Simulation summary

GGA-PBEsol predicts that Cd$_3$MgNa$_2$Cs$_2$Sb$_4$ [Cm, monoclinic] has a ΔE$_{mix}$ vs. P$\bar{3}$m1 CsNaCd$_2$Sb$_2$ and P$\bar{3}$m1 CsNaMg$_2$Sb$_2$ of 0.399 meV atom⁻¹.

MS1 gives CdMgNaCsSb$_2$ [Cm, monoclinic] (remark: doubtful: it includes the strain energy of another functional's geometry) a ΔE$_{mix}$ vs. P$\bar{3}$m1 CsNaCd$_2$Sb$_2$ and P$\bar{3}$m1 CsNaMg$_2$Sb$_2$ of 0.729 meV atom⁻¹.